Calculated properties

We ran optB86b-vdW on a vanadium-for-Ti substitution (site 1 of 4) in tetragonal Al11 Ti4 Zn1 in P4mm, no. 99 (12.5% V substitution) and found that its density of states within about 0.4 eV of the Fermi level is 0.384 states/eV per atom. We ran r2SCAN+rVV10 on a neutral S vacancy (site 3 of 4) in K2B2S7 in P-1 (44-atom cell, from the pure elements) and found that its formation energy is 0.8 eV. We ran DFT (PBEsol) on the (0 0 1) surface plane of tetragonal Cu2 V3 in I4/mmm, no. 139 (20.6 Å thick film) and found that its surface energy is 2.3 J/m2. We ran DFT (r2SCAN) on a neutral Ni vacancy (12-fold site) in ZrNi12 in I4/mmm (26-atom cell) and found that its mean outward shift of the defect site's first shell of neighbours is -0.020 Å and its largest shift of a host atom is 0.100 Å. When the (1 0 0) surface plane of tetragonal Ba2 O1 in P4/nmm, no. 129 (5.1 Å thick film) is calculated with DFT (PBEsol), the surface energy is 0.2 J/m2. We ran DFT (r2SCAN) on the (1 1 0) surface plane of cubic In1 Rh1 Zn1 Zr1 in F-43m, no. 216 (9.1 Å thick film) and found that its work function is 4.2 eV. When orthorhombic Al2 Ta3 W3 in Pmm2, no. 25 is calculated with PET-OMAD-S (machine-learned potential), the elastic Debye temperature is 335.0 K. We ran HISS on the (0 1 0) surface plane of orthorhombic Ni1 Pd3 Zn2 in Cmmm, no. 65 (19.0 Å thick film) and found that its density of states within about 0.2 eV of the Fermi level is 0.212 states/eV per atom and its largest spin moment on one atom is 1.017 μB. We ran r2SCAN+rVV10 on the (11-20) surface of Sc4NiCu2Ga in R-3m (6.8 Å film) and found that its calculated band gap is 0.0 eV. We ran hybrid DFT (HSE06) on the (11-20) surface plane of hexagonal dilithium peroxide in P-6m2, no. 187 (7.8 Å thick film) and found that its surface energy is 1.0 J/m2. When rhombohedral Bi2 Ni1 O12 Sr2 Te2 in R-3, no. 148 is calculated with hybrid DFT (HSE06), the density is 7.460 g/cm³, the mean distance to the nearest neighbour is 2.039 Å, the lattice constant a is 5.586 Å, the lattice constant c is 27.16 Å and the mean distance from Sr to its 12 nearest neighbours is 2.850 Å. When an As-for-Ge substitution (AsGe) in orthorhombic Co3 Ga2 Ge1 in Cmmm, no. 65 (site fraction 1/4) is calculated with optPBE-vdW, the density of states within about 0.4 eV of the Fermi level is 0.567 states/eV per atom, the spin polarisation near the Fermi level is 10.47 %, the net spin moment of the cell is 6.561 μB and the largest spin moment on one atom is 0.594 μB.